First-principles data

HSE06 predicts that SnSi₂CGe₂ in P3m1 has a calculated E_gap of 0.00 eV.
HSE06 predicts that La₂GaZn₂Ge in P6̄m2 has a calculated E_gap of 0.00 eV.
WC predicts that Ti2Pt2GeSi in R3m (-3% biaxial strain in the (0001) plane) has a calculated E_gap of 0.75 eV.
r²SCAN+D3(BJ) predicts that hexagonal InGaO₃ in P6₃/mmc has a calculated E_gap of 2.23 eV. Experiment gives InGaO3 (β-Ga2O3 type, C2/m) a band gap of 3.3 eV (approximate).
HSE06+D3 predicts that ordered Zr₀.₂₅Ti₀.₇₅F₂ in R3m has a calculated E_gap of 2.20 eV.
HSE12s gives Pb₂SnS₃ in Immm (under biaxial strain of +1.5% in the (010) plane) a calculated E_gap of 0.37 eV.
HSE12 gives Ga₈NP₇ in P4̄m2 a calculated E_gap of 1.71 eV.
r²SCANh+SOC predicts that BaIn₂Te₄ in Cccm has a calculated E_gap of 1.60 eV.